DFT results

[r²SCAN] Y₂CuGa₃ [Fmmm]: density of states at the Fermi level = 0.47 per eV per atom
[r²SCAN shifted to the HSE06 gap] SrSiN₂ [I4̄2d]: direct absorption onset at α = 1 μm⁻¹ = 4.85 eV, theoretical excess of the optical onset over the energy gap = 0.21 eV, direct absorption onset at α = 10 μm⁻¹ = 5.06 eV, direct optical absorption coefficient α at λ = 589 nm = 0.00 per μm, theoretical maximum power conversion efficiency of a 0.5 μm thick solar cell from direct absorption = 0.0 %
[r²SCAN+rVV10] Pa₂ICl₈ [C2/m]: electron density-of-states effective mass = 6.5 m0, electron effective density of states (Nc) at 300 K = 4.1e+20 cm⁻³, energy distance to the next-lowest conduction band with the same spin orientation = 0.12 eV, energy distance to the bottom of the conduction band of opposite spin = 0.42 eV, effective mass of a hole (m*h) = 23 m0, valence band DOS mass = 11 m0
[r²SCAN] ScPt2Sn [Fm-3m]: interband part of Im ε(ω) at a photon energy of 3 eV = 8.1, interband part of Im ε(ω) at a photon energy of 5 eV = 13